compound  symmetry  system  method  remark  result
1T-PtS2 monolayer, free-standing, with adjacent upper-face and lower-face S vacancies at minimum separation and one Cd atom  -  where it lands  r2SCAN+rVV10  -  Bader charge on the Cd atom 0.67 e; Hirshfeld spin moment of Cd 0.08 μB; net magnetic moment (spin) 2 μB; nearest-neighbor Cd–Pt distance 2.66 Å
glassy In2O3  -  In atom (with a share of the trapped electrons; neighbours O at 2.10, 2.18 and 2.26 Å; nearest metal In at 2.85 Å; 2.63 Å from the defect) at interstitial H (charge -1; as a hydroxyl; nearest metals In at 2.6 Å, In at 2.7 Å, In at 2.8 Å, In at 3.5 Å and In at 3.6 Å)  LAK ΔSCF on r2SCAN geometries  not checked against measurements; a learned potential made the glass; the structure isn't a minimum in HSE06; it may ionize in a larger cell; metals trap two of the electrons, and in HSE06 such forms are almost never as stable as charge +1; includes a lasting rearrangement of the glass; without the cell's charged background, about 0.2 eV higher per unit of positive charge  EB(In 3d) − ⟨EB(In 3d, defect-free film)⟩ -0.18 eV
monoclinic ZrO2  -  As-on-O substitution, on the O site with 3 Zr neighbours at a mean 2.09 Å, net spin 0 μB at charge +5 and 1 μB at charge +4, in a metastable form at charge +4  HISS  it has rearranged away from the named sites; one charge is never the lowest (negative U); this method missed its lab check  (5+/4+) defect level above the top of the valence band 3.66 eV; (5+/4+) defect level below the bottom of the conduction band 2.48 eV
reaction Ru(Me-amd)2(CO)2* → Ru(Me-amd)(CO)2* + Me-amd* on Ru(0001) precovered with 4.4 C2H5 per nm²  -  1.59 nm² cell, Me-amd: N,N'-dimethylacetamidinate  harmonic transition-state theory on rev-vdW-DF2  this method missed its lab check on clean surfaces' barriers; the layer rearranges into a higher form than its reference, and a lower one may exist; the search may have missed a lower arrangement of the layer; DFT didn't follow the whole path; may be too fast, as any rise to the separated fragments isn't counted  log₁₀ of the forward rate constant kf (s⁻¹) at 200 °C 9.5; log₁₀ of the forward rate constant kf (s⁻¹) at 300 °C 10.2; log₁₀ of the forward rate constant kf (s⁻¹) at 400 °C 10.7; log10 of the reactive sticking probability at 300 °C, assuming no blocking by the layer 0.0
surface reaction SiH3CH3* → SiH2CH3* + H* over MnP-structured RhSi(011), Si-terminated, axes b < a < c, with a preadsorbed Rh density of 20.2 per nm²  -  1.58 nm² cell  harmonic transition-state theory on optB88-vdW//rev-vdW-DF2  the same calculation in rev-vdW-DF2 missed its lab check on clean surfaces' barriers; the saddle has no imaginary mode on a rigid slab; the saddle is mainly another motion than the bond's breaking; further bonds break past the saddle  base-10 logarithm of the per-site reverse rate constant in s⁻¹ at 300 °C and unit coverages -4.5; base-10 logarithm of the reactive sticking coefficient at 300 °C 0.0
NbAl3  I4/mmm, tetragonal  D022 structure, in biaxial tension in (110), equal strains in the plane, free along its normal  DFT (r2SCAN)  past the first instability in r2SCAN  smallest elastic wave modulus when biaxially strained by 14% 26.1 GPa
a-GaZnO (Ga:Zn = 1:5)  -  Zn atom (bonded to 4 O; 2.62 Å from the defect) at interstitial H (charge +1; as a hydroxyl; nearest metals Zn at 2.4 Å, Zn at 2.5 Å, Zn at 2.5 Å, Zn at 2.6 Å and Zn at 2.6 Å)  LAK on r2SCAN geometries  such values missed their lab check; a learned potential made the glass  ⁶⁷Zn quadrupolar coupling constant C_Q -19.3 MHz
periclase (MgO)  -  B-on-Mg substitution paired with a Mg vacancy, charge 0, spin 1/2, about Cs symmetry, nucleus: Mg with 6 O at 2.03 to 2.14 Å, 2.14 Å from the atom with the most spin, mean of 2 alike, the lower in isotropic coupling's size of 2 such  hybrid DFT (HSE06)  HSE06, which gave the structure, may spread the hole too far; the isotropic part lacks core polarization  ²⁵Mg HFC principal component Aii (smallest in magnitude) 1.40 MHz; ²⁵Mg HFC principal component Aii (middle in magnitude) 2.07 MHz; largest-magnitude principal value of the ²⁵Mg hyperfine tensor 2.12 MHz
zincite (ZnO)  -  Ag-on-Zn substitution paired with an O vacancy, charge +2, spin 1/2, about Cs symmetry, nucleus: Zn with 4 O at 1.96 to 1.98 Å, 3.52 Å from the atom with the most spin  PBEsol on HSE06 geometries  the isotropic part lacks core polarization  isotropic hyperfine coupling constant of ⁶⁷Zn -3.53 MHz; ⁶⁷Zn dipolar hyperfine coupling T (A∥ = a_iso + 2T) 1.24 MHz
one-layer GaInS2Se sheet isostructural with α-In2Se3, atomic layers S-Ga-Se-In-S counted from the bottom  -  the polar form is the one with its fourfold metal below, in the reversed form with its fourfold metal above, on the polar form's lattice  DFT (LDA)  not checked against measurements  relative energy with respect to the polar structure 313.00 meV per 5-atom cell; change in electrostatic potential from the vacuum below to the vacuum above 1.178 V
clean Ta-terminated θ-TaN(0001)  -  ordered monolayer of the phosphonic acid C4H11O3P (R-PO(OH)2 → RPO3H* + ½ H2, R = butyl)  r2SCAN+rVV10 on rev-vdW-DF2 geometries  not checked against measurements; the uncoated surface has a lower, rebuilt form; a small difference, which magnifies errors; at one density or more, a head's P has sunk onto the metal, so it's no plain phosphonate; at one density or more, a proton has passed between the heads, so the equation gives their average form; at one density or more, a packing that reacted further is lower, so the layer may not last  ΔE_rxn per additional molecule for a coverage change from 3.36 to 3.84 nm⁻² (exothermic if negative) -5.5 eV
cubic (zinc-blende) ZnS(110) with H2S adsorbed two-thirds molecularly and one-third dissociatively as SH and H, at one molecule per surface Zn site  -  band of the Zn-S stretch of SH bonded to Hf and Zn (mixed with the antisymmetric Hf-Cl stretch of Cl bonded to Hf; 2 modes per cell) at the reacting site after the step S-H* + HfCl4 → S-HfCl3* + HCl, 1.2 nm² cell  rev-vdW-DF2  the product may have lower forms  mean internuclear distance r of the bonds taking part in the stretch 2.324 Å
gaseous GaCl2  -  name: gallium dichloride  binary-encounter-Bethe (BEB) theory on G0W0 levels//ωB97X-D3(BJ)  not checked against measurements  total electron impact ionisation cross-section at 10 eV 0.0529 Å²; total electron impact ionisation cross-section at 12 eV 0.246 Å²; total electron impact ionisation cross-section at 15 eV 1.68 Å²; total electron impact ionisation cross-section at 20 eV 4.17 Å²; total electron impact ionisation cross-section at 30 eV 7.17 Å²; total electron impact ionisation cross-section at 50 eV 9.41 Å²
hydroxylated bixbyite Y2O3(111), with 3.1 bridging OH per nm²  -  etch step HF(g) → F (on 1 Y) + H (on 1 O) (HF splitting its H-F bond, starting over Y and O), 1.94 nm² cell  rev-vdW-DF2//r2SCAN+rVV10  not checked against measurements  energy of the product relative to the separated reactants -1.78 eV
H_i near the a-Al2O3/a-SiO2 interface  -  1.5 Å into the amorphous Al2O3 from interface 1, bonded to 1 O at charge +1, bonded to 2 Al at charge -1  hybrid DFT (HSE06)  one site in one model; its depth differs with its charge; this method missed its lab check  Fermi level above the amorphous Al2O3 VBM at which charge states +1 and -1 have equal formation energy 3.81 eV; conduction band minimum of amorphous Al2O3 minus the (+1/-1) charge transition level 1.63 eV; Fermi level above the amorphous SiO2 VBM at which charge states +1 and -1 have equal formation energy 4.33 eV; conduction band minimum of amorphous SiO2 minus the (+1/-1) charge transition level 3.15 eV
gaseous AlMe2(hmds)  -  name: (bis(trimethylsilyl)amido)dimethylaluminium  binary-encounter-Bethe (BEB) theory on G0W0 levels//ωB97X-D3(BJ)  not checked against measurements  total electron impact ionisation cross-section at 70 eV 38.1 Å²; total electron impact ionisation cross-section at 100 eV 36.4 Å²; total electron impact ionisation cross-section at 200 eV 28.1 Å²; total electron impact ionisation cross-section at 500 eV 16.1 Å²; total electron impact ionisation cross-section at 1000 eV 9.63 Å²